DFT results

Q: What does DFT (LDA) give for cubic lead titanate (space group Pm-3m, #221) (on the lattice of PbHfO3) (remark: doubtful)?
A: The mean electron effective mass is 0.71 m_e.

Q: What does DFT-PBE give for orthorhombic Co2PdPt (space group Cmmm, #65) (spins alternating (100) planes)?
A: The lattice constant a is 5.386 Å, the lattice constant b is 7.335 Å, the lattice constant c is 2.706 Å, the density is 13.03 g/cm³ and the mean distance to the nearest neighbour is 2.647 Å.